First-principles data

interstitial F at the Σ3 (111)[1-10] symmetric tilt grain boundary in diamond-cubic Si, charge +1, one solute atom per 1.16 nm² by r²SCAN (remark: not checked against measurements; no finite-size charge correction) → lowest segregation energy, referenced to an interstitial site in bulk Si (negative values favour segregation) -0.08 eV